Computed values

Calculations on one excess H2O in molecular or dissociated (2 OH) form in a-InGaZnO4 generated by melt quenching at 270 K/ps (averaged over sites lining the voids) with DFT-r2SCAN (remark: a learned potential made the glass; not checked against measurements, and a related check on crystals missed) yield an energy as two hydroxyls less that as the whole molecule of -0.65 eV. With HISS, we obtain for a single water molecule incorporated molecularly or as two hydroxyl groups in amorphous indium gallium zinc oxide (In:Ga:Zn = 4:2:3) (at a site beside a void where it rests at charge 0 as two hydroxyls, with O bonded to Zn at 2.00 Å, In at 2.28 Å, In at 2.30 Å, and O bonded to Ga at 1.92 Å, In at 2.25 Å) (remark: a learned potential made the glass; not checked against measurements, and a related check on crystals missed; one site in one model) an energy as two hydroxyls less that as the whole molecule of -1.01 eV. Calculations on one added water molecule (whole or as two hydroxyls) in amorphous In-Ga-Zn oxide (In:Ga:Zn = 2:1:3) (at a site beside a void where it rests at charge 0 as two hydroxyls, with O bonded to Zn at 2.01 Å, In at 2.18 Å, In at 2.30 Å, and O bonded to Zn at 1.92 Å, In at 2.13 Å) with DD-PBE0 (remark: a learned potential made the glass; not checked against measurements, and a related check on crystals missed; one site in one model) yield an energy as two hydroxyls less that as the whole molecule of -0.90 eV.